Calculated properties

Calculations on sodium tin arsenide (NaSnAs) (P6_3mc, No. 186) with HSEsol yield an energy of formation of -0.37 eV/atom.

Calculations on lithium copper arsenide (Li2CuAs) (F-43m, No. 216) with HSE06 yield an energy of formation of -0.58 eV/atom.

With PBEsol, we obtain for LaHgGa (P63/mmc) an energy of formation of -0.60 eV/atom.

With r²SCAN, we obtain for double hexagonal close-packed iron monohydride an energy of formation of 0.07 eV/atom.

Calculations on RbPbCl3 (rubidium lead trichloride) (Cmcm, No. 63) with r2SCAN+rVV10 yield an energy of formation of -1.80 eV/atom.

Calculations on L21 Ru2NbAl with PBE yield an energy of formation of -0.65 eV/atom.

Calculations on GdRh2SiB (I4mm, No. 107) with r²SCAN yield an energy of formation of -0.90 eV/atom.

Calculations on intermetallic Nb2Rh (I4/mcm, No. 140) with PBE yield an energy of formation of -0.26 eV/atom.

With r²SCAN, we obtain for barium copper iron oxide (Ba2CuFeO6) (P4/mmm, No. 123) an energy of formation of -1.84 eV/atom.

With HSE06, we obtain for barium thulium sulfide (Ba3Tm2S6) (I4/mmm, No. 139) an energy of formation of -2.27 eV/atom.

Calculations on cerium manganese chromium oxide (CeMn3Cr4O12) (Im-3, No. 204) with r2SCAN+U yield an energy of formation of -2.48 eV/atom.

Calculations on Fe2(OH)2F4·3H2O (C2, No. 5) with r2SCAN+U+rVV10 yield an energy of formation of -1.57 eV/atom.